Computed values

compound; case; method; remark; result
OH-terminated amorphous InGaZnO4 (6.9 OH nm⁻²); band of the antisymmetric C-H stretch of CH3 bonded to Sn (6 modes per cell) at the reacting site before the step O-SnMe3* + H2O → O-SnMe2(OH)* + CH4 (earlier: SnMe4 binds at O-H and loses Me as CH4), 1.2 nm² cell; PBEsol; "not checked against measurements; one small patch, and a learned potential made the glass; rough, from few k-points"; integrated IR absorption intensity per cell, summed over both in-plane polarisations 37 km/mol
TaN(001)/a-HfO2/TaN(001) (+4.8 O/nm²); "Hf atom (bonded to 6 O at 2.06 to 2.36 Å and 1 N at 2.51 Å; 2.6 Å from the defect's centre; 2.9 Å into the amorphous HfO2 from the electrode's outer plane) at H on O's site (1.9 Å into the amorphous HfO2 from the electrode's outer plane) in a stack"; r²SCAN; "one small model of the interface; the stack has a lower, rebuilt form; includes a wider rearrangement of the stack; atoms move off their sites"; "ground-state net Bader charge on the hafnium atom 2.69 e; screening charge (electrons gained) on the core-hole atom in bands within roughly 1 eV of EF 0.33"
GeO2 in the amorphous state; one NH3 molecule, at one cell's lowest site, centred 2.49 Å from the nearest atom of the undisturbed glass, closest contact H to O 1.98 Å, at rest; r2SCAN+rVV10; a learned potential made the glass; "net AIM charge on the molecule 0.18 e; longest intramolecular bond length 1.026 angstrom; maximum displacement magnitude among the glass matrix atoms 0.42 angstrom; glass-network distortion energy ΔE_dist 0.96 eV"
gas-phase dissociative electron attachment e⁻ + AlCl3(PMe3) → AlCl2(PMe3) + Cl⁻; -; CCSD(T)//ωB97X-D3(BJ); not checked against measurements; reaction threshold energy from thermochemistry at 0 K 1.78 eV